Relaxed structures from a DFT study of C on O's site next to C on O's site in HfO2 (Pca21); at a 4-fold site of O

They can include metastable forms, forms that only their symmetry keeps from distorting, and reference structures, such as a clean host or a free molecule. Many lattices were held, and may come from another functional. Learned potentials proposed many of the starting structures, and made any amorphous part.

A supercell with the defect (2 C, 32 Hf and 62 O atoms, charge +4), relaxed in r2SCAN:
96
Lattice="10.4922 0 0 0 5.0301 10.1176 5.2461 -10.0602 0" pbc="T T T"
Hf 5.442 -8.932 0.037
Hf 10.655 -8.883 0.011
Hf 5.385 -3.846 0.039
Hf 2.789 -1.197 0.011
Hf 13.384 -6.358 0.141
Hf 7.989 -6.216 0.068
Hf 8.043 -1.202 0.057
Hf 10.511 -3.66 0.27
O 11.853 -5.204 1.013
O 4.014 0.159 1.22
O 6.627 -5.232 1.295
O 4.049 -4.873 1.304
O 9.218 -4.878 1.313
O 1.393 -0.237 1.322
O 6.642 -0.202 1.27
O 9.258 0.19 1.31
O 5.949 -7.906 1.824
O 11.226 -7.897 1.789
O 8.573 -7.218 1.819
O 5.972 -2.844 1.788
O 3.352 -2.189 1.802
O 8.687 -2.247 1.762
O 13.85 -7.204 1.922
O 11.206 -2.87 1.982
Hf 10.324 -6.239 2.503
Hf 7.677 -3.862 2.544
Hf 12.996 -3.89 2.511
Hf 5.102 -1.152 2.497
Hf 2.434 1.194 2.534
Hf 5.125 -6.21 2.591
Hf 10.322 -1.113 2.622
Hf 7.698 1.142 2.562
O 11.756 -5.24 3.689
O 3.898 0.25 3.727
O 6.499 -5.212 3.811
O 3.873 -4.83 3.817
O 9.131 -4.803 3.778
O 6.474 -0.189 3.795
O 9.104 0.199 3.823
O 1.253 -0.172 3.901
O 9.803 -7.165 4.326
O 7.147 -2.845 4.328
O 4.55 -2.142 4.342
O 7.164 -7.88 4.354
O 15.059 -7.186 4.429
O 12.443 -2.862 4.364
O 9.787 -2.132 4.424
O 7.176 2.159 4.366
Hf 10.665 -3.884 4.932
Hf 2.883 -1.106 4.888
Hf 8.053 -6.167 5.015
Hf 13.291 -6.203 5.047
Hf 7.98 -1.138 5.044
Hf 5.422 -3.852 5.068
Hf 5.423 1.194 5.061
Hf 10.663 1.2 5.15
O 6.638 -5.215 6.324
O 11.848 -5.188 6.283
O 9.292 -4.74 6.311
O 4.029 0.144 6.301
O 9.126 0.292 6.342
O 14.502 -4.807 6.35
O 6.61 -0.188 6.352
O 8.475 -2.184 6.849
C 11.864 -0.415 6.76
O 3.344 2.935 6.797
O 5.837 -2.86 6.901
O 3.029 -2.18 6.929
C 12.239 -1.695 6.926
O 0.749 2.157 6.902
O 5.918 2.187 6.87
O 8.534 2.943 6.924
O 11.347 -2.733 6.965
Hf 10.291 -6.156 7.547
Hf 15.583 -6.217 7.578
Hf 7.653 -3.904 7.61
Hf 5.106 -1.125 7.642
Hf 9.932 -1.118 7.637
Hf 2.578 1.33 7.65
Hf 7.629 1.251 7.604
Hf 12.988 -4.12 7.68
O 9.088 -4.855 8.84
O 6.487 -5.273 8.875
O 11.704 -5.262 8.857
O 14.367 -4.873 8.913
O 6.42 -0.169 8.879
O 3.697 0.061 8.87
O 9.086 0.238 8.914
O 4.412 2.754 9.278
O 7.173 -2.885 9.417
O 12.415 -2.874 9.385
O 4.572 -2.227 9.406
O 9.785 -2.135 9.432
O 1.816 2.026 9.445
O 7.129 2.17 9.443
O 9.772 2.902 9.381

A supercell with the defect (2 C, 32 Hf and 62 O atoms, charge +4), relaxed in HSE06:
96
Lattice="10.4922 0 0 0 5.0301 10.1176 5.2461 -10.0602 0" pbc="T T T"
Hf 5.441 -8.926 0.044
Hf 10.657 -8.876 0.018
Hf 5.39 -3.836 0.05
Hf 2.791 -1.197 0.018
Hf 13.388 -6.359 0.142
Hf 7.991 -6.221 0.075
Hf 8.045 -1.209 0.067
Hf 10.514 -3.653 0.286
O 11.869 -5.187 1.015
O 4.031 0.147 1.218
O 6.641 -5.221 1.3
O 4.061 -4.881 1.307
O 9.232 -4.889 1.318
O 1.406 -0.223 1.327
O 6.656 -0.194 1.277
O 9.271 0.178 1.315
O 8.707 -2.266 1.745
O 5.96 -7.892 1.812
O 11.236 -7.887 1.78
O 8.584 -7.23 1.807
O 5.99 -2.831 1.778
O 3.367 -2.202 1.787
O 13.863 -7.216 1.906
O 11.225 -2.851 1.965
Hf 10.323 -6.247 2.514
Hf 13 -3.887 2.517
Hf 5.106 -1.154 2.501
Hf 2.433 1.202 2.542
Hf 5.126 -6.211 2.597
Hf 7.682 -3.862 2.552
Hf 10.326 -1.114 2.631
Hf 7.701 1.146 2.567
O 11.744 -5.228 3.692
O 3.888 0.239 3.725
O 6.492 -5.204 3.816
O 3.864 -4.84 3.823
O 9.122 -4.813 3.786
O 6.466 -0.18 3.801
O 9.092 0.186 3.823
O 1.246 -0.163 3.909
O 7.154 -7.87 4.342
O 9.791 -7.177 4.315
O 7.136 -2.837 4.317
O 4.537 -2.153 4.33
O 12.413 -7.89 4.354
O 15.049 -7.197 4.416
O 12.431 -2.853 4.353
O 9.776 -2.146 4.406
Hf 10.662 -3.887 4.936
Hf 2.881 -1.108 4.887
Hf 8.049 -6.171 5.025
Hf 7.975 -1.142 5.047
Hf 13.291 -6.207 5.056
Hf 5.42 -3.848 5.076
Hf 5.424 1.196 5.067
Hf 10.658 1.206 5.157
O 6.645 -5.206 6.33
O 11.858 -5.18 6.289
O 9.3 -4.755 6.314
O 4.037 0.131 6.297
O 9.129 0.283 6.341
O 14.508 -4.815 6.361
O 6.617 -0.179 6.356
O 8.482 -2.194 6.837
C 11.864 -0.417 6.773
O 3.354 2.92 6.788
O 5.839 -2.846 6.888
O 3.013 -2.183 6.919
C 12.237 -1.7 6.925
O 0.756 2.166 6.887
O 5.928 2.197 6.858
O 8.546 2.93 6.91
O 11.345 -2.723 6.963
Hf 10.29 -6.161 7.554
Hf 15.582 -6.223 7.588
Hf 7.651 -3.9 7.618
Hf 5.109 -1.121 7.65
Hf 9.925 -1.121 7.637
Hf 7.63 1.254 7.607
Hf 12.987 -4.118 7.692
Hf 2.577 1.33 7.656
O 9.075 -4.866 8.839
O 6.475 -5.262 8.881
O 11.693 -5.249 8.858
O 14.355 -4.887 8.92
O 6.406 -0.156 8.883
O 3.688 0.053 8.866
O 9.068 0.219 8.912
O 4.405 2.746 9.272
O 7.162 -2.872 9.405
O 12.411 -2.867 9.382
O 4.562 -2.236 9.393
O 9.775 -2.147 9.422
O 1.807 2.038 9.431
O 7.12 2.184 9.429
O 9.762 2.885 9.372

A supercell with the defect (2 C, 32 Hf and 62 O atoms, charge +4), relaxed in PBEsol:
96
Lattice="10.4922 0 0 0 5.0301 10.1176 5.2461 -10.0602 0" pbc="T T T"
Hf 5.443 -8.933 0.034
Hf 10.655 -8.886 0.008
Hf 5.381 -3.848 0.038
Hf 2.788 -1.201 0.008
Hf 8.046 -1.203 0.047
Hf 13.379 -6.361 0.146
Hf 7.991 -6.22 0.064
Hf 10.495 -3.635 0.303
O 11.853 -5.19 1.029
O 4.014 0.158 1.224
O 6.628 -5.236 1.3
O 4.054 -4.877 1.312
O 9.219 -4.891 1.319
O 1.392 -0.241 1.323
O 6.645 -0.208 1.275
O 9.254 0.185 1.315
O 8.727 -2.28 1.72
O 5.95 -7.911 1.821
O 11.233 -7.897 1.78
O 8.579 -7.222 1.817
O 5.982 -2.843 1.783
O 3.362 -2.193 1.796
O 13.854 -7.206 1.925
O 11.222 -2.861 2.004
Hf 10.329 -6.24 2.503
Hf 7.678 -3.867 2.538
Hf 13.002 -3.893 2.513
Hf 5.102 -1.153 2.496
Hf 2.436 1.191 2.53
Hf 5.128 -6.214 2.594
Hf 10.324 -1.105 2.624
Hf 7.697 1.138 2.56
O 11.76 -5.241 3.698
O 3.904 0.254 3.73
O 6.504 -5.211 3.814
O 3.878 -4.83 3.824
O 9.136 -4.801 3.78
O 6.477 -0.19 3.8
O 9.107 0.201 3.829
O 1.258 -0.173 3.899
O 7.165 -7.88 4.348
O 9.805 -7.163 4.326
O 7.15 -2.842 4.317
O 4.553 -2.141 4.339
O 15.062 -7.186 4.434
O 12.448 -2.863 4.374
O 9.783 -2.129 4.418
O 7.176 2.159 4.362
Hf 10.671 -3.883 4.93
Hf 2.886 -1.101 4.891
Hf 8.057 -6.166 5.011
Hf 13.294 -6.204 5.046
Hf 7.983 -1.135 5.046
Hf 5.427 -3.85 5.066
Hf 5.425 1.192 5.061
Hf 10.675 1.192 5.155
O 6.639 -5.215 6.325
O 11.844 -5.188 6.288
O 9.29 -4.737 6.314
O 4.029 0.147 6.309
O 9.123 0.3 6.347
O 14.502 -4.801 6.352
O 6.61 -0.189 6.359
C 11.861 -0.405 6.734
O 8.479 -2.181 6.848
O 3.342 2.937 6.794
O 5.842 -2.858 6.898
O 3.029 -2.175 6.935
C 12.238 -1.692 6.917
O 0.752 2.156 6.904
O 5.918 2.188 6.866
O 8.53 2.95 6.923
O 11.345 -2.729 6.963
Hf 10.289 -6.155 7.543
Hf 15.582 -6.213 7.569
Hf 7.653 -3.904 7.609
Hf 5.102 -1.125 7.645
Hf 9.931 -1.108 7.637
Hf 7.626 1.252 7.604
Hf 12.986 -4.122 7.678
Hf 2.573 1.335 7.656
O 9.088 -4.858 8.844
O 6.485 -5.273 8.876
O 11.702 -5.264 8.862
O 14.368 -4.871 8.917
O 6.414 -0.169 8.885
O 3.689 0.057 8.877
O 9.071 0.235 8.922
O 4.403 2.747 9.267
O 7.17 -2.888 9.415
O 12.413 -2.875 9.379
O 4.569 -2.226 9.408
O 9.784 -2.139 9.428
O 7.12 2.171 9.44
O 9.767 2.899 9.359
O 1.807 2.029 9.453

A supercell with the defect (2 C, 32 Hf and 62 O atoms, charge +4), relaxed in RPBE:
96
Lattice="10.4922 0 0 0 5.0301 10.1176 5.2461 -10.0602 0" pbc="T T T"
Hf 5.447 -8.935 0.029
Hf 10.651 -8.883 0.004
Hf 5.38 -3.856 0.026
Hf 2.789 -1.199 0
Hf 13.382 -6.361 0.133
Hf 7.991 -6.208 0.056
Hf 8.041 -1.197 0.053
Hf 10.528 -3.684 0.226
O 11.832 -5.233 0.999
O 3.99 0.18 1.218
O 6.607 -5.248 1.286
O 4.03 -4.858 1.295
O 9.198 -4.851 1.301
O 1.375 -0.257 1.311
O 6.62 -0.208 1.259
O 9.241 0.214 1.3
O 5.928 -7.927 1.848
O 11.207 -7.913 1.808
O 8.553 -7.192 1.841
O 5.938 -2.866 1.806
O 3.323 -2.163 1.827
O 8.63 -2.19 1.82
O 13.825 -7.18 1.944
O 11.166 -2.903 1.99
Hf 10.323 -6.226 2.486
Hf 7.669 -3.858 2.532
Hf 12.989 -3.889 2.5
Hf 5.095 -1.149 2.49
Hf 2.433 1.188 2.522
Hf 5.12 -6.208 2.584
Hf 10.315 -1.115 2.606
Hf 7.695 1.138 2.554
O 11.772 -5.258 3.682
O 3.912 0.27 3.725
O 6.509 -5.225 3.803
O 3.882 -4.813 3.807
O 9.141 -4.787 3.764
O 6.485 -0.203 3.786
O 9.122 0.22 3.821
O 1.262 -0.185 3.883
O 9.825 -7.141 4.345
O 7.165 -2.866 4.353
O 12.457 -2.875 4.375
O 4.569 -2.122 4.362
O 7.195 2.138 4.392
O 1.939 2.156 4.384
O 15.078 -7.168 4.456
O 9.807 -2.107 4.454
Hf 10.667 -3.881 4.919
Hf 2.88 -1.099 4.882
Hf 8.058 -6.164 5.003
Hf 13.293 -6.201 5.036
Hf 7.986 -1.136 5.035
Hf 5.423 -3.853 5.058
Hf 5.424 1.193 5.051
Hf 10.672 1.184 5.144
O 6.625 -5.235 6.317
O 11.83 -5.199 6.273
O 14.493 -4.798 6.336
O 9.278 -4.717 6.304
O 6.598 -0.202 6.344
O 4.014 0.16 6.301
O 9.117 0.308 6.339
C 11.86 -0.416 6.716
O 3.321 2.958 6.818
O 5.828 -2.882 6.923
O 3.04 -2.177 6.944
O 8.462 -2.164 6.872
C 12.242 -1.698 6.92
O 0.722 2.124 6.94
O 5.895 2.167 6.895
O 11.344 -2.74 6.976
O 8.508 2.972 6.957
Hf 10.29 -6.15 7.538
Hf 15.585 -6.214 7.568
Hf 7.653 -3.907 7.598
Hf 5.107 -1.128 7.63
Hf 9.943 -1.106 7.629
Hf 2.573 1.317 7.623
Hf 7.626 1.252 7.599
Hf 12.989 -4.133 7.668
O 9.108 -4.833 8.836
O 6.505 -5.289 8.866
O 11.716 -5.284 8.855
O 14.386 -4.853 8.905
O 6.443 -0.187 8.869
O 3.705 0.069 8.864
O 9.122 0.273 8.908
O 4.436 2.779 9.303
O 7.198 -2.905 9.44
O 12.424 -2.889 9.389
O 4.594 -2.206 9.427
O 9.799 2.934 9.418
O 9.816 -2.098 9.452
O 1.846 2.001 9.456
O 7.152 2.144 9.474
